crystal & symmetry & functional & result \\
\hline
CeZnIn & #194 & r²SCAN & Ce 5d PDOS at EF (states/eV/Ce atom) 0.53; Ce 4f PDOS at EF (states/eV/Ce atom) 0.24; Zn 3d PDOS at EF (states/eV/Zn atom) 0.008; In 5s PDOS at EF (states/eV/In atom) 0.004; In 5p PDOS at EF (states/eV/In atom) 0.29 \\
MgHf2Ga9 & #123 & r²SCAN & Hf 5d PDOS at EF (states/eV/Hf atom) 0.61; Ga 4s PDOS at EF (states/eV/Ga atom) 0.11; Ga 4p PDOS at EF (states/eV/Ga atom) 0.24 \\